Relaxed structures from a DFT study of Mg on Al's site at the perfect basal screw dislocation in AlN (P63mc)

They can include metastable forms and reference structures, such as a clean host or a free molecule. Learned potentials proposed many of the starting structures, and made any amorphous part.

The defect in the dipole's cell (Al287MgN288, charge -1), relaxed in r2SCAN:
576
Lattice="16.2484 -14.9327 1.5532 16.1962 14.9327 -1.5536 0 0 12.4276" pbc="T T T"
N 22.722 7.172 -0.65
Al 10.13 7.761 -0.602
Al 20.931 7.765 -0.474
N 20.933 9.665 -0.455
Al 11.932 10.239 -0.455
N 20.922 4.709 -0.367
Al 11.942 5.279 -0.386
N 11.927 7.173 -0.44
N 17.322 7.181 -0.364
Al 15.529 7.767 -0.36
N 15.531 9.66 -0.364
Al 17.324 10.254 -0.357
N 15.534 4.687 -0.278
Al 17.326 5.285 -0.287
N 17.323 12.149 -0.29
Al 15.528 12.74 -0.269
N 11.926 2.185 -0.16
Al 20.897 2.81 -0.216
N 17.31 2.199 -0.108
Al 15.525 2.79 -0.125
N 15.556 -0.297 0.124
Al 17.342 0.301 0.102
N 20.939 -0.301 0.19
Al 11.957 0.282 0.162
N 3.778 2.198 0.18
Al 29.072 2.789 0.152
N 17.353 -2.783 0.293
Al 15.56 -2.195 0.268
Al 22.706 0.337 0.256
N 11.963 -2.804 0.359
Al 20.958 -2.196 0.387
N 10.199 -0.316 0.354
N 25.321 2.129 0.437
Al 10.176 -2.204 0.504
Al 7.443 2.784 0.516
N 10.164 -5.28 0.627
Al 22.761 -4.673 0.623
N 22.746 -2.778 0.595
N 7.441 4.68 0.579
Al 25.447 5.291 0.608
N 26.383 -5.277 0.925
Al 6.531 -4.675 0.935
N 9.215 7.166 0.937
Al 23.637 7.765 0.882
N 6.519 -2.774 0.962
Al 26.399 -2.196 1.044
N 23.652 4.695 0.987
Al 9.226 5.268 0.951
Al 23.651 2.787 1.056
N 20.018 7.187 1.098
Al 12.834 7.763 1.121
N 12.838 9.652 1.106
Al 20.023 10.25 1.116
N 28.185 -2.809 1.192
Al 4.729 -2.203 1.172
N 26.431 -0.325 1.194
N 9.178 2.181 1.236
N 12.846 4.683 1.195
Al 20.022 5.292 1.189
N 14.629 7.173 1.195
Al 18.225 7.77 1.181
N 18.226 9.665 1.188
Al 14.629 10.25 1.19
Al 6.481 0.318 1.303
N 18.227 4.697 1.274
Al 14.637 5.278 1.26
N 14.631 12.143 1.268
Al 18.224 12.738 1.271
N 4.719 -0.304 1.372
N 31.783 -0.298 1.431
Al 28.179 0.295 1.382
N 14.623 2.193 1.445
N 19.993 2.203 1.388
Al 12.837 2.788 1.379
Al 18.215 2.798 1.42
Al 1.119 0.301 1.457
N 14.678 -12.736 1.674
Al 18.244 -12.136 1.694
N 12.873 -0.307 1.731
N 18.247 -0.294 1.681
Al 14.651 0.292 1.659
Al 20.032 0.312 1.696
N 28.147 2.197 1.703
N 18.262 -10.236 1.837
Al 14.667 -9.652 1.847
N 14.662 -2.787 1.838
Al 18.256 -2.193 1.838
Al 4.684 2.804 1.776
N 12.884 -10.241 1.912
Al 20.052 -9.642 1.925
N 14.667 -7.752 1.915
Al 18.259 -7.162 1.93
N 18.261 -5.267 1.922
Al 14.663 -4.684 1.917
N 20.046 -2.785 1.94
Al 12.867 -2.205 1.884
Al 9.222 0.265 1.899
N 6.438 2.172 1.936
Al 26.354 2.801 1.881
N 20.054 -7.75 2.016
Al 12.869 -7.165 1.985
N 12.872 -5.27 2.003
Al 20.057 -4.68 1.996
N 23.716 -0.3 1.96
N 9.236 -2.785 2.103
N 26.376 4.694 2.119
Al 6.508 5.267 2.122
N 9.228 -7.734 2.189
Al 23.67 -7.172 2.234
N 23.676 -5.272 2.201
Al 9.248 -4.692 2.194
Al 23.678 -2.186 2.162
N 7.447 -5.261 2.465
Al 25.47 -4.681 2.463
Al 7.454 -2.197 2.504
Al 22.728 5.271 2.55
N 22.72 7.175 2.463
Al 10.131 7.761 2.506
N 25.459 -2.788 2.552
N 10.156 4.677 2.552
Al 20.93 7.766 2.635
N 3.819 -2.786 2.726
N 7.501 -0.299 2.711
Al 25.444 0.304 2.728
N 20.926 4.707 2.744
Al 11.942 5.279 2.721
N 11.927 7.173 2.667
N 17.323 7.18 2.743
Al 15.529 7.767 2.747
N 15.531 9.661 2.743
N 20.933 9.666 2.653
Al 11.931 10.245 2.65
Al 17.324 10.254 2.75
Al 29.085 -2.194 2.77
N 22.655 2.178 2.758
Al 10.152 2.791 2.777
N 15.536 4.687 2.829
Al 17.328 5.285 2.82
N 17.322 12.149 2.817
Al 15.528 12.741 2.838
N 29.098 -0.3 2.924
N 11.926 2.185 2.946
Al 20.907 2.807 2.901
N 2.027 -0.297 2.985
Al 3.807 0.307 2.974
Al 30.873 0.299 2.999
N 17.315 2.199 2.998
Al 15.528 2.79 2.981
N 17.353 -12.734 3.226
Al 15.563 -12.138 3.235
N 15.558 -0.297 3.231
Al 17.344 0.301 3.209
N 20.94 -0.302 3.298
Al 11.957 0.282 3.268
N 3.779 2.198 3.288
Al 29.061 2.797 3.267
N 15.573 -10.239 3.386
Al 17.36 -9.646 3.398
N 17.354 -2.782 3.4
Al 15.561 -2.195 3.375
Al 22.707 0.326 3.369
N 25.405 2.198 3.447
N 20.96 -10.231 3.479
Al 11.965 -9.652 3.485
N 17.36 -7.751 3.475
N 11.956 -7.749 3.545
Al 15.564 -7.165 3.467
N 15.566 -5.269 3.471
Al 17.359 -4.678 3.466
N 11.964 -2.798 3.467
Al 20.957 -2.197 3.493
N 10.199 -0.315 3.461
Al 20.963 -7.166 3.587
N 20.967 -5.27 3.567
Al 11.962 -4.692 3.561
Al 10.175 -2.203 3.611
Al 7.443 2.784 3.623
Al 10.156 -7.166 3.714
N 10.165 -5.265 3.737
Al 22.761 -4.673 3.73
N 22.745 -2.778 3.703
N 7.442 4.68 3.686
Al 25.447 5.273 3.715
N 22.756 -7.767 3.762
N 26.385 -5.277 4.033
Al 6.532 -4.676 4.043
N 9.216 7.167 4.044
Al 23.641 7.76 3.989
N 6.52 -2.775 4.07
Al 26.394 -2.185 4.145
N 23.661 4.689 4.095
Al 9.226 5.269 4.058
Al 23.677 2.785 4.178
N 20.018 7.186 4.206
Al 12.834 7.765 4.227
N 12.837 9.655 4.212
Al 20.023 10.25 4.223
N 28.182 -2.798 4.296
Al 4.729 -2.203 4.279
N 26.419 -0.304 4.285
N 9.178 2.181 4.343
N 12.845 4.683 4.302
Al 20.023 5.29 4.298
N 14.628 7.174 4.301
Al 18.225 7.77 4.288
N 18.227 9.665 4.295
Al 14.628 10.251 4.296
Al 6.481 0.319 4.41
N 18.228 4.697 4.382
Al 14.636 5.279 4.366
N 14.63 12.145 4.375
Al 18.224 12.739 4.378
N 4.72 -0.305 4.478
N 31.781 -0.295 4.535
Al 28.177 0.296 4.489
N 19.997 2.202 4.498
Al 12.837 2.788 4.485
Al 18.218 2.797 4.528
Al 1.119 0.301 4.563
N 14.623 2.193 4.55
N 14.658 -12.733 4.768
Al 18.246 -12.135 4.801
N 12.873 -0.305 4.838
N 18.247 -0.295 4.788
Al 14.652 0.293 4.766
Al 20.032 0.312 4.803
N 28.162 2.197 4.81
N 18.263 -10.236 4.944
N 14.661 -2.788 4.944
Al 18.256 -2.193 4.945
Al 4.686 2.804 4.882
N 12.878 -10.239 5.014
Al 14.667 -9.65 4.952
Al 20.052 -9.642 5.032
N 14.663 -7.752 5.02
Al 18.259 -7.162 5.037
N 18.261 -5.267 5.028
Al 14.662 -4.685 5.023
N 20.045 -2.785 5.046
Al 12.868 -2.202 4.992
Al 9.222 0.266 5.006
N 6.439 2.172 5.043
Al 26.386 2.806 4.98
N 20.054 -7.749 5.123
Al 12.865 -7.169 5.09
N 12.87 -5.274 5.107
Al 20.057 -4.68 5.103
N 23.716 -0.292 5.063
N 9.236 -2.78 5.211
N 26.386 4.695 5.22
Al 6.508 5.268 5.229
N 9.239 -7.755 5.283
Al 23.671 -7.171 5.341
N 23.678 -5.272 5.308
Al 9.247 -4.683 5.304
Al 23.677 -2.183 5.267
N 7.452 -5.266 5.572
Al 25.471 -4.676 5.569
Al 7.453 -2.194 5.612
N 22.724 7.169 5.569
Al 10.13 7.763 5.613
N 25.459 -2.781 5.656
N 10.156 4.678 5.659
Al 22.733 5.262 5.662
Al 20.932 7.764 5.741
N 3.819 -2.785 5.833
N 7.501 -0.298 5.819
Al 25.449 0.293 5.842
Al 11.941 5.28 5.827
N 11.927 7.174 5.774
N 17.322 7.181 5.849
N 15.53 9.661 5.849
N 20.935 9.665 5.759
Al 11.93 10.246 5.757
Al 29.084 -2.193 5.878
N 22.669 2.18 5.874
Al 10.152 2.792 5.885
N 15.534 4.688 5.935
N 20.929 4.705 5.852
Al 17.326 5.285 5.925
Al 15.528 7.768 5.853
Al 17.324 10.254 5.856
N 17.322 12.149 5.923
Al 15.528 12.741 5.945
N 29.094 -0.3 6.028
Al 20.915 2.804 6.012
N 2.027 -0.296 6.09
Al 3.808 0.307 6.08
Al 30.872 0.299 6.107
N 11.926 2.186 6.053
N 17.31 2.198 6.1
Al 15.525 2.79 6.086
N 17.348 -12.733 6.329
Al 15.557 -12.139 6.337
N 15.556 -0.297 6.337
Al 17.342 0.3 6.315
N 20.938 -0.302 6.404
Al 11.958 0.284 6.376
N 3.78 2.198 6.392
Al 29.067 2.796 6.381
N 15.57 -10.24 6.49
Al 17.359 -9.646 6.504
N 17.353 -2.783 6.506
Al 15.56 -2.195 6.481
Al 22.705 0.326 6.479
N 25.415 2.19 6.488
N 20.961 -10.231 6.585
Al 11.973 -9.647 6.597
N 17.359 -7.751 6.581
Al 15.562 -7.164 6.574
N 15.566 -5.269 6.577
Al 17.359 -4.679 6.573
N 11.963 -2.8 6.573
Al 20.957 -2.197 6.6
N 10.199 -0.313 6.568
N 11.959 -7.749 6.652
Al 20.963 -7.166 6.694
N 20.967 -5.271 6.673
Al 11.961 -4.694 6.667
Al 10.176 -2.199 6.718
Al 7.443 2.785 6.73
Al 10.158 -7.173 6.818
N 10.164 -5.271 6.841
Al 22.76 -4.674 6.836
N 22.744 -2.781 6.806
N 7.441 4.68 6.793
Al 25.45 5.269 6.826
N 22.756 -7.765 6.869
N 26.383 -5.274 7.14
Al 6.533 -4.677 7.15
Al 23.643 7.759 7.095
N 6.52 -2.776 7.177
N 23.667 4.678 7.204
Al 9.226 5.269 7.165
N 9.215 7.167 7.151
Al 26.393 -2.186 7.255
Al 23.699 2.765 7.315
N 20.016 7.186 7.31
Al 12.833 7.766 7.335
N 12.836 9.656 7.319
Al 20.023 10.25 7.329
N 28.181 -2.799 7.402
Al 4.729 -2.203 7.386
N 26.415 -0.307 7.395
N 12.845 4.683 7.408
Al 20.019 5.291 7.401
N 14.627 7.175 7.407
Al 18.223 7.77 7.394
N 18.226 9.665 7.401
Al 14.629 10.25 7.404
Al 6.481 0.32 7.517
N 9.178 2.182 7.45
N 18.223 4.698 7.486
Al 14.635 5.28 7.473
N 14.632 12.142 7.482
Al 18.223 12.739 7.485
N 4.72 -0.304 7.585
N 31.782 -0.296 7.64
Al 28.176 0.294 7.601
N 19.98 2.201 7.595
Al 12.836 2.789 7.593
Al 18.207 2.798 7.63
Al 1.12 0.302 7.669
N 14.622 2.193 7.657
N 14.662 -12.734 7.873
Al 18.248 -12.135 7.904
N 12.873 -0.305 7.944
N 18.245 -0.296 7.894
Al 14.651 0.292 7.872
Al 20.029 0.312 7.91
N 28.162 2.194 7.914
N 18.263 -10.235 8.049
Al 4.684 2.804 7.989
N 12.881 -10.239 8.122
Al 14.668 -9.649 8.06
Al 20.052 -9.642 8.139
N 14.664 -7.751 8.126
Al 18.259 -7.162 8.143
N 18.261 -5.267 8.135
Al 14.662 -4.684 8.13
N 14.661 -2.788 8.051
Al 12.868 -2.202 8.098
Al 18.256 -2.193 8.052
Al 9.222 0.267 8.114
N 6.438 2.173 8.149
Al 26.376 2.791 8.073
N 20.054 -7.749 8.229
Al 12.866 -7.168 8.199
N 12.87 -5.273 8.212
Al 20.057 -4.68 8.209
N 20.045 -2.787 8.153
N 23.7 -0.302 8.16
N 9.236 -2.78 8.316
N 26.386 4.686 8.328
Al 6.508 5.268 8.336
N 9.24 -7.758 8.385
Al 23.671 -7.169 8.448
N 23.678 -5.269 8.415
Al 9.248 -4.683 8.409
Al 23.673 -2.186 8.372
N 7.452 -5.267 8.678
Al 25.471 -4.672 8.679
Al 7.453 -2.194 8.718
N 22.719 7.171 8.671
Al 10.131 7.762 8.72
N 25.459 -2.775 8.768
N 10.156 4.677 8.765
Al 22.728 5.265 8.76
Al 20.929 7.764 8.846
N 3.818 -2.786 8.939
N 7.501 -0.297 8.925
Al 25.427 0.292 8.948
Al 11.941 5.279 8.934
N 11.927 7.173 8.88
N 20.933 9.665 8.865
Al 11.929 10.249 8.864
Al 29.085 -2.194 8.985
N 22.604 2.166 8.958
Al 10.151 2.792 8.992
N 15.533 4.688 9.042
N 20.92 4.709 8.956
Al 17.325 5.286 9.032
N 17.322 7.181 8.956
Al 15.528 7.767 8.96
N 15.531 9.659 8.956
Al 17.323 10.254 8.963
N 17.322 12.15 9.03
N 29.1 -0.308 9.131
Al 20.879 2.809 9.112
Al 15.527 12.742 9.052
N 2.026 -0.296 9.197
Al 3.806 0.308 9.187
Al 30.873 0.302 9.211
N 11.926 2.185 9.16
N 17.308 2.198 9.209
Al 15.523 2.79 9.194
N 17.355 -12.733 9.432
Al 15.567 -12.136 9.44
N 15.556 -0.297 9.444
Al 17.341 0.3 9.422
N 20.931 -0.307 9.512
Al 11.957 0.282 9.483
N 3.778 2.199 9.5
N 25.292 2.156 9.466
Al 29.083 2.792 9.491
N 15.574 -10.237 9.595
Al 17.361 -9.646 9.611
N 17.353 -2.783 9.613
Al 15.56 -2.195 9.589
Al 22.695 0.327 9.577
N 20.96 -10.231 9.692
Al 11.972 -9.651 9.71
N 17.361 -7.75 9.688
Al 15.564 -7.165 9.681
N 15.566 -5.269 9.683
Al 17.359 -4.679 9.68
N 11.964 -2.799 9.679
Al 20.954 -2.199 9.708
N 10.199 -0.314 9.675
N 11.958 -7.748 9.758
Al 20.963 -7.166 9.801
N 20.966 -5.27 9.78
Al 11.963 -4.692 9.773
Al 10.176 -2.202 9.826
Al 7.442 2.784 9.837
Al 10.159 -7.167 9.921
N 10.166 -5.267 9.944
Al 22.76 -4.672 9.944
N 22.744 -2.777 9.916
N 7.441 4.68 9.9
Al 25.452 5.288 9.941
N 22.756 -7.766 9.976
N 26.383 -5.276 10.246
Al 23.639 7.765 10.198
Al 6.532 -4.676 10.255
N 6.52 -2.775 10.282
Al 23.661 2.78 10.339
N 23.659 4.682 10.299
Al 9.226 5.268 10.271
N 9.215 7.166 10.257
Al 26.395 -2.164 10.369
N 20.016 7.188 10.418
Al 12.834 7.764 10.44
N 12.837 9.654 10.424
Al 20.023 10.25 10.436
N 28.179 -2.795 10.511
Al 4.729 -2.202 10.493
N 26.416 -0.276 10.517
N 12.845 4.683 10.515
Al 20.017 5.294 10.509
N 14.628 7.174 10.515
Al 18.223 7.771 10.501
N 18.225 9.666 10.508
Al 14.63 10.249 10.51
Al 6.481 0.319 10.624
N 9.178 2.181 10.557
N 18.222 4.698 10.594
Al 14.636 5.279 10.581
N 14.633 12.14 10.589
Al 18.223 12.738 10.592
N 4.719 -0.304 10.692
N 31.78 -0.295 10.749
Al 28.196 0.308 10.71
N 19.976 2.201 10.707
Al 12.836 2.788 10.7
Al 18.205 2.799 10.74
Al 1.118 0.302 10.777
N 14.623 2.193 10.765
N 14.684 -12.732 10.967
Al 18.245 -12.136 11.013
N 18.243 -0.296 11.002
Al 14.651 0.292 10.98
Al 20.027 0.311 11.017
N 28.28 2.156 11.013
N 12.873 -0.307 11.052
Al 4.684 2.804 11.096
N 12.883 -10.234 11.23
N 18.262 -10.236 11.157
Al 14.667 -9.65 11.167
Al 20.052 -9.642 11.246
N 14.668 -7.751 11.232
N 18.261 -5.267 11.242
Al 14.663 -4.684 11.237
N 14.662 -2.788 11.158
Al 12.867 -2.205 11.206
Al 18.255 -2.193 11.159
Al 9.222 0.266 11.221
Mg 26.381 2.797 11.184
N 20.054 -7.749 11.337
Al 12.87 -7.165 11.304
Al 18.258 -7.162 11.251
N 12.872 -5.27 11.317
Al 20.057 -4.68 11.317
N 20.045 -2.786 11.262
N 23.714 -0.293 11.275
N 6.438 2.172 11.257
N 9.236 -2.785 11.424
Al 6.508 5.268 11.442
N 9.23 -7.736 11.478
N 23.677 -5.27 11.522
Al 9.249 -4.691 11.518
Al 23.677 -2.18 11.482
N 26.374 4.825 11.461
Al 23.671 -7.17 11.555
N 7.448 -5.262 11.785
Al 25.471 -4.674 11.782
Al 7.454 -2.196 11.824
N 25.46 -2.779 11.871
N 10.156 4.678 11.872
Al 22.73 5.264 11.867
N 3.819 -2.785 12.046
N 7.501 -0.299 12.032
Al 29.086 -2.199 12.095
Al 25.438 0.304 12.101
N 22.638 2.183 12.054
Al 10.151 2.792 12.098
N 2.026 -0.296 12.305
N 29.103 -0.319 12.255
Al 3.806 0.307 12.294
Al 30.871 0.3 12.323
N 17.351 -12.734 12.544
Al 15.558 -12.142 12.553
N 15.572 -10.241 12.705
Al 17.358 -9.648 12.718
N 20.96 -10.231 12.799
Al 11.962 -9.637 12.82
N 17.36 -7.751 12.795
Al 15.563 -7.165 12.788
N 15.566 -5.269 12.791
Al 17.358 -4.679 12.787
N 11.975 -7.731 12.865
Al 20.963 -7.166 12.908
N 20.967 -5.27 12.887
Al 11.959 -4.702 12.881
Al 10.158 -7.198 13.032
N 22.756 -7.766 13.082
